DFT results

We ran rev-vdW-DF2 on KRbLiHgF₆ (space group #216) and found that its density of states within about 0.4 eV of the Fermi level is 0.455 states/eV per atom.

When MnIrCoSi (space group Imm2) is calculated with r2SCAN, the density of states within about 0.4 eV of the Fermi level is 0.229 states/eV per atom, the spin polarisation near the Fermi level is 93.64 %, the shear modulus (Hill average) is 94.92 GPa, the Young's modulus (Hill average) is 251.6 GPa, the largest spin moment on one atom is 3.489 μB and the Poisson's ratio (Hill average) is 0.326.

When a neutral Pt-on-Hf antisite (PtHf) in ScHfPtPd (space group #216) (32-atom simulation cell) is calculated with r²SCAN+SOC, the density of states within about 0.4 eV of the Fermi level is 0.583 states/eV per atom.

When a neutral Co vacancy (VCo) in CoSi₄ (space group #152) (30-atom simulation cell) is calculated with PBEsol (remark: doubtful: the average over energy may be far from the value at the Fermi level itself, and can even change the other way), the density of states within about 0.4 eV of the Fermi level is 0.290 states/eV per atom.

When Ag at the Au position (AgAu) in YAu₄ (space group #12) (sublattice concentration 1/24) is calculated with r²SCAN+SOC, the density of states within about 0.4 eV of the Fermi level is 0.271 states/eV per atom.

When Mg₄AgIn₅ (space group #123) is calculated with r2SCAN, the density of states within about 0.4 eV of the Fermi level is 0.356 states/eV per atom.

We ran PBEsol on a neutral Zn interstitial in Zr4ZnO2 (space group P21/m) (28-atom cell) and found that its density of states within about 0.4 eV of the Fermi level is 0.522 states/eV per atom.

When In at the Ge position (InGe) in copper germanium sulphide (Cu₂GeS₃) (space group #44) (sublattice concentration 1/5) is calculated with HSE06, the density of states within about 0.4 eV of the Fermi level is 0.158 states/eV per atom.

When 4H-elemental silver (space group #194) is calculated with r2SCAN, the density of states within about 0.4 eV of the Fermi level is 0.264 states/eV per atom.

We ran r2SCAN on a neutral La-on-Ba antisite in BaLaO (space group P4/nmm) (24-atom cell) and found that its density of states within about 0.4 eV of the Fermi level is 1.156 states/eV per atom.

We ran vdW-DF-C09 on MnFe₆Pt₃Ni₄ (space group #99) and found that its density of states within about 0.4 eV of the Fermi level is 0.889 states/eV per atom, its spin polarisation near the Fermi level is -36.00 % and its largest spin moment on one atom is 3.141 μB.

We ran LDA on Ti₂CSi MAX phase and found that its density of states within about 0.4 eV of the Fermi level is 0.362 states/eV per atom.

When Mn₂Ga (space group #69) is calculated with HISS, the density of states within about 0.4 eV of the Fermi level is 0.231 states/eV per atom, the spin polarisation near the Fermi level is 15.61 % and the largest spin moment on one atom is 4.235 μB.

We ran r²SCAN+D4+SOC on a neutral Au-on-In antisite (AuIn) (site 1 of 2) in AuAg₁₅In₄ (space group #123) (40-atom simulation cell) and found that its density of states within about 0.4 eV of the Fermi level is 0.285 states/eV per atom.

When Sn at the As position (SnAs) in In₂GaP₂As (space group #164) (sublattice concentration 1/4) is calculated with HSE06, the density of states within about 0.4 eV of the Fermi level is 0.326 states/eV per atom.

We ran LDA on a neutral Al vacancy in Ti2RuAl3 (space group P63/mmc) (36-atom cell) and found that its density of states within about 0.4 eV of the Fermi level is 1.002 states/eV per atom.

When Ca₉Mg₉Pd₁₆Au₂Si₁₈ (space group #1) (middle pair) is calculated with PBEsol, the density of states within about 0.4 eV of the Fermi level is 0.417 states/eV per atom.

We ran MGGAC on PtAgBi₂O₆ (space group #146) and found that its density of states within about 0.4 eV of the Fermi level is 0.282 states/eV per atom.

We ran HSE06 on Zr substituting for Ti in Ti2Si3 (space group P63/mmc) (1 in 16) and found that its density of states within about 0.4 eV of the Fermi level is 0.369 states/eV per atom.

When In at the Ge position (InGe) in YPt₂Ge (space group #62) (sublattice concentration 1/8) is calculated with r2SCAN, the density of states within about 0.4 eV of the Fermi level is 0.328 states/eV per atom.

When Si at the Al position (SiAl) (4-fold site) in RuPtAl₄ (space group #166) (sublattice concentration 1/16) is calculated with LDA, the density of states within about 0.4 eV of the Fermi level is 0.430 states/eV per atom.

When Mo at the Al position (MoAl) in B20 PdAl (sublattice concentration 1/16) is calculated with rev-vdW-DF2, the density of states within about 0.4 eV of the Fermi level is 0.314 states/eV per atom.

We ran PBEsol on Sn at the Mg position (SnMg) (13-fold site) in Mg₂Ga (space group #190) (Sn doping level: 8.33%) and found that its density of states within about 0.4 eV of the Fermi level is 0.349 states/eV per atom.

When SrIn₆Ga₂ (space group #123) is calculated with r²SCAN-L, the density of states within about 0.4 eV of the Fermi level is 0.431 states/eV per atom.

When a neutral Rh vacancy (VRh) in Rh₂PdSn (space group #139) (32-atom simulation cell) is calculated with PBEsol, the density of states within about 0.4 eV of the Fermi level is 1.047 states/eV per atom.

When In at the Mg position (InMg) in LiMgPdSn (space group #216) (In doping level: 25%) is calculated with WC, the density of states within about 0.4 eV of the Fermi level is 0.234 states/eV per atom.

When a neutral Cu vacancy (VCu) in Sc₃Cu₂Ga₉ (space group #71) (42-atom simulation cell) is calculated with HSE06, the density of states within about 0.4 eV of the Fermi level is 0.290 states/eV per atom.

We ran BEEF-vdW on Ge at the Sn position (GeSn) in Au₃In₃Sn (space group #148) (sublattice concentration 1/4) and found that its density of states within about 0.4 eV of the Fermi level is 0.387 states/eV per atom.

When Zn at the Mg position (ZnMg) in Mg₂WPd₉ (space group #123) (sublattice concentration 1/8) is calculated with HSE06, the density of states within about 0.4 eV of the Fermi level is 0.367 states/eV per atom.

When Ca₃YHf₂As₆ (space group #12) is calculated with HSE06, the density of states within about 0.4 eV of the Fermi level is 0.223 states/eV per atom.

We ran LDA on Ti4CuAl (space group P4/mmm) and found that its density of states within about 0.4 eV of the Fermi level is 0.951 states/eV per atom.

When Au₈Sn (space group #139) is calculated with vdW-DF2, the density of states within about 0.4 eV of the Fermi level is 0.348 states/eV per atom.